Simulation summary

Q: What does LDA give for tetragonal SiTiV (space group P4/nmm)?
A: The atomic volume is 13.8 Å³/atom.

Q: What does PBEsol give for orthorhombic AlGa$_5$N$_6$ (space group Pmm2)?
A: The atomic volume is 11.2 Å³/atom.

Task: estimate the HISS result for Sr2MgCdAl8 (space group Immm).
Answer: atomic volume 22.4 Å³/atom

Task: estimate the TM result for rhombohedral Al$_4$AsGaSb$_4$ (space group R3m).
Answer: atomic volume 27.7 Å³/atom

Task: estimate the PET-OMAD-S (machine-learned potential) result for trigonal IrNaTe$_2$ (space group P$\bar{3}$m1).
Answer: atomic volume 24.9 Å³/atom

Q: What does r2SCAN+rVV10 give for trigonal PtS$_3$Se$_5$Sn$_3$ (space group P3m1)?
A: The atomic volume is 23.8 Å³/atom.

Task: estimate the PBEsol result for Al5Sb2As3 (space group Cm).
Answer: atomic volume 25.2 Å³/atom

Task: estimate the PET-OMat-S (machine-learned potential) result for hexagonal RhRu (space group P$\bar{6}$m2).
Answer: atomic volume 13.9 Å³/atom

Task: estimate the LDA result for cubic Cu$_4$MgNb (space group F$\bar{4}$3m).
Answer: atomic volume 13.0 Å³/atom

Q: What does PBEsol give for triclinic BrCl$_5$LuRb$_3$ (space group P1)?
A: The atomic volume is 34.3 Å³/atom.

Q: What does rVV10 give for monoclinic Ga$_2$InSeTe$_2$ (space group Cm) (-1.5% biaxial strain parallel to (001))?
A: The atomic volume is 31.0 Å³/atom.

Task: estimate the r2SCAN result for monoclinic CuInMgSTe$_2$ (space group Cm).
Answer: atomic volume 27.9 Å³/atom